DFT results

## Ta3B4 in Immm, (101) top surface, current along [010], single crystal with fully diffuse surfaces
r2SCAN + a Boltzmann size-effect model results
remark: not checked against measurements; its bulk resistivity comes from a calculation that missed its lab check
film resistivity ρ at t = 5 nm, T = 295 K: 24.6 uOhm cm
film resistivity ρ at t = 10 nm, T = 295 K: 17.4 uOhm cm
film resistivity ρ at t = 20 nm, T = 295 K: 13.6 uOhm cm

## Ag2Ca in Imma, Fuchs–Sondheimer p = 0, no grain-boundary scattering, averaged over orientations
r2SCAN with spin–orbit coupling + a Boltzmann size-effect model results
remark: not checked against measurements; its bulk resistivity comes from a calculation that missed its lab check
film resistivity ρ at t = 5 nm, T = 295 K: 22.8 uOhm cm
film resistivity ρ at t = 10 nm, T = 295 K: 15.9 uOhm cm
film resistivity ρ at t = 20 nm, T = 295 K: 12.0 uOhm cm
film resistivity ρ at t = 50 nm, T = 295 K: 9.56 uOhm cm

## Ni3Sn4 in C2/m, (001) top surface, current in that plane and perpendicular to [010], single crystal with fully diffuse surfaces
r2SCAN + a Boltzmann size-effect model results
remark: not checked against measurements; its bulk resistivity comes from a calculation that missed its lab check
film resistivity ρ at t = 5 nm, T = 295 K: 40.6 uOhm cm
film resistivity ρ at t = 10 nm, T = 295 K: 30.3 uOhm cm
film resistivity ρ at t = 20 nm, T = 295 K: 24.9 uOhm cm